orthorhombic BaB2O4 in No. 58 by G0W0@r2SCAN, before the exciton => theoretical QP gap Eg (G₀W₀, no e–h interaction) 7.85 eV
layered antiperovskite Li7O2Br3 in No. 139 by G0W0@r2SCAN, before the exciton => theoretical QP gap Eg (G₀W₀, no e–h interaction) 7.12 eV
AlPO4 in P-43n by G0W0@r2SCAN, before the exciton => theoretical QP gap Eg (G₀W₀, no e–h interaction) 9.84 eV
tetragonal LiBePO4 in No. 82 by G0W0@r2SCAN, before the exciton => theoretical QP gap Eg (G₀W₀, no e–h interaction) 10.42 eV
bridgmanite (MgSiO3) in No. 62 by G0W0@r2SCAN, before the exciton => theoretical QP gap Eg (G₀W₀, no e–h interaction) 9.53 eV
tetragonal rubidium calcium arsenide (RbCaAs) in No. 129 by G0W0@r2SCAN, before the exciton => theoretical QP gap Eg (G₀W₀, no e–h interaction) 2.50 eV
Mg2TiO4 in P4122 by G0W0@r2SCAN, before the exciton => theoretical QP gap Eg (G₀W₀, no e–h interaction) 6.08 eV
Ba3SiO3 in I-42m by G0W0@r2SCAN, before the exciton => theoretical QP gap Eg (G₀W₀, no e–h interaction) 1.45 eV